DFT results

Ca2Pd2Ga in Immm by DFT (r2SCAN) → formation energy -0.8 eV per atom
Eu2ZnCoO2S2 in P3m1 by DFT (r2SCAN) → formation energy -2.0 eV per atom